At the r2SCAN level, Ru substituting for Co at the B20 CoSi(001)/Ti-terminated TiN(111) coincidence interface (Γ = 1/1.15 atoms/nm², 6:15 interface supercell, twisted by 0°, TiN lattice strained 1.5% and -2.4%) (remark: not checked against measurements; an idealized interface, with no sites tried inside the TiN; r2SCAN probably overstates its magnetism; the host has moments that may be an artifact; the interface was relaxed in a higher electronic state) shows a segregation energy at the most stable site, relative to a substitutional site in bulk CoSi (negative = favorable segregation) of -0.83 eV. According to r²SCAN+rVV10 with HSE06 band edges, an Er$_{\mathrm{Sb}}$ center in stibnite Sb$_{2}$S$_{3}$ (Wyckoff position 4c, coordinated by 5 S at an average distance of 2.70 Å) has a ZPL energy for hole capture by the -2 charge state of 1.20 eV, a Franck-Condon shift d$_{FC}$ for capture of a hole by a center of charge -2 of 0.49 eV, an average phonon energy for hole capture in charge state -2 of 15 meV, a HR factor S, lower limit (h⁺ capture, charge state -2) of 33.2, a classical NMP hole-capture barrier (initial charge state -2) of 0.26 eV and a PL band width W(300 K) for hole capture by the -2 state of 0.38 eV. According to LAK + Landauer transport, Mg impurity at the hcp Ru (11$\bar{2}$3)[1$\bar{1}$00] symmetric tilt GB (occupying Ru lattice sites, 3.63 solutes per nm²) (remark: the same calculation in r2SCAN missed its lab check on pure metals' clean boundaries; may not be converged) has a solute-induced increase in specific grain boundary resistance of 0.076 fΩ m², a resistance–area product (RA) of 0.733 fΩ m², a mean probability of electron backscattering at the interface of 56.1 % and an areal Landauer conductance of 0.7659 ×10¹⁵ S/m². According to transition-state theory with Eckart tunneling on PBE0-D3(BJ)//ωB97X-D3(BJ), the gas-phase formation of SiCl(OH)$_{3}$ and CH$_{4}$ from SiCl(CH$_{3}$)(OH)$_{2}$ and H$_{2}$O by protonolysis (remark: the same calculation in ωB97M-V missed its lab check on rates; a lower saddle may exist) has a base-10 logarithm of the limiting high-pressure rate constant k$_{∞}$ in cm³ molecule⁻¹ s⁻¹ at 100 °C of -35.6, a base-10 logarithm of the limiting high-pressure rate constant k$_{∞}$ in cm³ molecule⁻¹ s⁻¹ at 200 °C of -31.3, a base-10 logarithm of the limiting high-pressure rate constant k$_{∞}$ in cm³ molecule⁻¹ s⁻¹ at 300 °C of -28.5 and a base-10 logarithm of the limiting high-pressure rate constant k$_{∞}$ in cm³ molecule⁻¹ s⁻¹ at 400 °C of -26.4. According to ωB97X-D3(BJ), the gas-phase formation of HfBrCl$_{3}$ and HCl from HfCl$_{4}$ and HBr by protonolysis has an entropy of activation at 298 K and 1 bar (singlet pathway, from separated reactants) of -133.0 J/(mol K) and a ZPE contribution to ΔH‡ relative to the separated reactants on the singlet surface of -2.4 kJ mol⁻¹. At the r²SCAN-D4//ωB97X-D3(BJ) level, the gas-phase dissociation VCp(OH) → V(OH) + Cp (remark: not checked against measurements) shows a bond dissociation energy D_0 of 4.45 eV. According to HSE06 on r²SCAN geometries, an O atom (bonded to 3 Ga; 2.91 Å from the defect) at an O vacancy (charge +2; the missing O was bonded to 2 Ga and 1 Zn; nearest metals Zn at 1.7 Å, Ga at 2.2 Å, Ga at 2.6 Å, Ga at 3.1 Å and Zn at 3.1 Å) in amorphous oxide of Ga and Zn in the atomic ratio 2:1 (remark: such values missed their lab check; a learned potential made the glass; includes a lasting rearrangement of the glass; the sign means little, as η is near 1) has a ¹⁷O NMR quadrupolar coupling parameter C_Q of 5.64 MHz. According to r²SCAN+rVV10, a gain peak (mostly the O-H stretch of hydrogen-bonded OH bonded to Si) in the infrared difference spectrum (after less before, reacting groups only, field normal to the surface, 20 cm-1 line width) of the step Mg-O-H* + Hf(NMe2)4 → Mg-O-Hf(NMe2)3* + HNMe2 (earlier: MgCp2 binds at O-H and loses Cp as CpH, then H2O replaces the grafted group's Cp with OH, releasing CpH) on (101) surface of α-cristobalite SiO$_{2}$ with 4.9 Q³ silanols/nm² (slab model with a cell area of 1.6 nm²) (remark: not checked against measurements; other bonds also changed, which the equation doesn't show; the product may have lower forms) has a per-cell gain in infrared absorption intensity, given as that of one equally tall line of 990 km/mol. According to r2SCAN, an O atom (of a hydroxyl; neighbours In at 2.17 Å (which has 6 O), In at 2.18 Å (6 O), Zn at 2.19 Å (4 O); H at 0.970 Å; 0.97 Å from the defect) at an O vacancy holding two H (charge +2; as one H on metal and a hydroxyl; the missing O was bonded to 1 In and 3 Zn; nearest metals Zn at 1.7 Å, In at 1.9 Å, Zn at 2.2 Å, Zn at 2.7 Å and In at 3.3 Å) in amorphous oxide of In and Zn in the atomic ratio 1:2 (remark: such values missed their lab check; a learned potential made the glass) has a ¹⁷O NMR quadrupolar coupling parameter C_Q of -5.83 MHz and an EFG asymmetry parameter η of 0.41. According to rev-vdW-DF2, subsurface interstitial B under the Co/Si-terminated CoSi2(110) surface (1.2 B atoms/nm², most stable site up to 2.15 Å deep) (remark: a host atom moved far off its site) has a maximum relaxation distance of any host atom of 1.31 Å and a deformation energy E$_{def}$ of the host lattice of 1.24 eV. At the r²SCAN ΔSCF level, a Ga atom (with a share of the trapped electrons; neighbours O at 1.86, 1.97 and 1.98 Å; nearest metal Ga at 2.51 Å; 1.26 Å from the defect) at an O vacancy (charge 0; the missing O was bonded to 3 Ga; nearest metals Ga at 1.3 Å, Ga at 1.4 Å, Ga at 3.0 Å, Ga at 3.2 Å and Ga at 3.5 Å) in amorphous oxide of Ga and Zn in the atomic ratio 5:1 (remark: not checked against measurements; a learned potential made the glass; includes a lasting rearrangement of the glass) shows a Ga 2p XPS binding energy shift vs. the mean over Ga atoms in the defect-free film of -0.18 eV. At the HSE06 level, a Sr$_{\mathrm{Hf}}$ center in monoclinic HfO$_{2}$ (charge -1, spin 1/2, about C1 symmetry, nucleus: O with 1 O at 2.09 Å and 4 Hf at 2.18 to 2.43 Å, 2.09 Å from the atom with the most spin) (remark: this charge is never the stable one) shows a p-projected spin magnetization within the atom's PAW sphere of 0.348 electrons. At the HSE06 (partly with r²SCAN force constants) + T-matrix and Boltzmann transport level, a Sb$_{\mathrm{Te}}$ center in zinc-blende ZnTe (defect charge -1, concentration 1e20 cm⁻³, carrier-phonon scattering not included) (remark: the same calculation in r2SCAN missed its lab check on dopants that give free carriers; the defect's scattering is probably a little low; the change in the bonds probably reaches beyond the atoms calculated) shows a lattice thermal conductivity at 300 K with defect scattering from force-constant changes only of 17.0 W/(m·K). At the r2SCAN level, Cu substituting for Mo at the (103)[010] symmetric tilt grain boundary in C11b MoSi2 (substituting on the most compressed Mo site, one solute atom per 0.99 nm²) (remark: not checked against measurements) shows an E$_{seg}$ relative to a substitutional site in bulk MoSi$_{2}$ (negative if bound) of 0.33 eV. According to r2SCAN, an O atom (bonded to 3 In and 1 Zn; 3.26 Å from the defect) at an O vacancy holding one H (charge -1; as H on metal; the missing O was bonded to 2 In and 1 Ga; nearest metals In at 1.6 Å, In at 2.1 Å, Ga at 2.4 Å, Zn at 3.6 Å and In at 3.9 Å) in amorphous mixed oxide of indium, gallium and zinc in the atomic proportions 10:1:1 (remark: such values missed their lab check; a learned potential made the glass; it may ionize in a larger cell; metals trap two of the electrons, and in HSE06 such forms are almost never as stable as charge +1) has a ¹⁷O NMR quadrupolar coupling parameter C_Q of 2.17 MHz and an EFG asymmetry parameter η of 0.76. At the RPBE level, an isolated Ti adatom at the B-type step (triangular microfacet) on Rh(111) shows an energy at the lower step edge relative to the terrace of -0.495 eV. At the DD-r²SCAN + one-dimensional multiphonon theory with HSE06 coupling level, an Ir$_{\mathrm{Si}}$ center in zinc-blende Si$_{0.5}$Ge$_{0.5}$ (ordered-alloy cell, N↑ − N↓ equivalent to 1 μB with defect charge 0 and 0 μB with defect charge -1) (remark: the same atoms are lower as another defect; the spin is unsure; from an extrapolated curve; other routes probably dominate; such values missed their lab check badly, and real capture can be far faster) shows a direct non-radiative multiphonon capture cross-section for holes at 300 K, defect initially in charge state -1 of 2.9e-24 cm². According to PBEsol ΔSCF on r²SCAN+rVV10 geometries, an F atom (bonded to Ta; accepting an H bond from O; one of 5 alike) of intact adsorbed TaF5 on hydroxyl-covered (0001) face of alpha-Al$_{2}$O$_{3}$ bearing 15.3 bridged OH groups per square nanometre (θ = 0.73 nm⁻²) (remark: not checked against measurements; a bond of the surface opens) has a ΔBE F 1s vs. gaseous TaF$_{5}$ reference averaged over 5 F atoms bonded to Ta of -2.91 eV. At the HSE06 level, extra O atom at an interstitial site near the amorphous HfO$_{2}$/amorphous InGa$_{3}$Zn$_{2}$O$_{8}$ interface (3.1 Å deep in a-HfO$_{2}$ from interface 1, 1 Hf + 2 O bonded in charge state +2, 4 Hf bonded in charge state -2, E$_{F}$ = VBM of amorphous InGa$_{3}$Zn$_{2}$O$_{8}$, O$_{2}$-molecule chemical potential) (remark: one site in one model; includes a wider rearrangement of the stack; the defect moves or rebonds away from this site; not converged with the cell's size; its depth differs with its charge; not checked against measurements) shows a formation energy of the -2 charge state of 5.05 eV. According to HSE06, an O vacancy plus added NH near the interface between amorphous HfO$_{2}$ and the amorphous SiO$_{2}$ beneath it (5.5 Å from interface 1 on the amorphous SiO$_{2}$ side) (remark: one site in one model; not checked against measurements) has a reaction energy for passivation with N$_{2}$ and H$_{2}$ molecules as sources and sinks of atoms (negative if exothermic), E$_{F}$ at mid-gap of amorphous HfO$_{2}$ of -1.19 eV and an energy of the passivation reaction with NH$_{3}$ that releases H$_{2}$ (negative = exothermic), E$_{F}$ at midgap of amorphous HfO$_{2}$ of -0.08 eV. At the r2SCAN level, Sc on Zr's site next to Si on Zr's site in monoclinic ZrO2 in P21/c (charge -1, atom: Sc with 7 O at 2.06 to 2.33 Å, part of the defect) shows a Sc Bader charge q (ground state) of 2.09 e. At the r²SCAN on r²SCAN+rVV10 geometries level, a surface Ta atom (bonded to H and 10 Ta, and to N of the adsorbate; 0.1 Å above the adsorbate-free surface's top heavy atom) beside the adsorbed product of the step N2H4 → NHNH2* + H* (N2H4 dissociates at a bond to H) on adsorbate-free Ta (110) facet (θ = 0.81 nm⁻²) (remark: the product may have lower forms) shows a ground-state q$_{Bader}$(Ta) of 0.43 e and a final-state partial charge on Ta from Bader analysis, including the charge of the core hole of -0.28 e. At the HSE06 on r²SCAN geometries level, an In atom (bonded to 5 O; 3.52 Å from the defect) at an O vacancy holding one H (charge +1; as H on metal; the missing O was bonded to 3 In; nearest metals In at 2.0 Å, In at 2.5 Å, In at 3.2 Å, In at 3.3 Å and Ga at 3.5 Å) in amorphous mixed oxide of indium, gallium and zinc in the atomic proportions 3:2:1 (remark: such values missed their lab check, which had only other elements; a learned potential made the glass) shows a quadrupole coupling constant C_Q of ¹¹⁵In of -135 MHz. At the r²SCAN on r²SCAN+rVV10 geometries level, the reaction Si-OH + H2S → Si-SH + H2O of one molecule with one Si-OH bond in a-SiO$_{2}$ (1 OH per 6 Si, Si$_{36}$O$_{75}$H$_{6}$ supercell) (r(Si–O) = 1.61 Å, θ(Si–O–H) = 125°, one bond selected for low E$_{TS}$, attacked Si CN = 4 (O), leaving O CN = 1 (H) + 1 (Si)) (remark: the same calculation in r2SCAN+rVV10 missed its lab check on reaction energies; the glass is a bond-switching model) shows an overall reaction energy from the separated molecule and glass to the reacted glass and gaseous by-product (negative if exothermic) of 0.98 eV.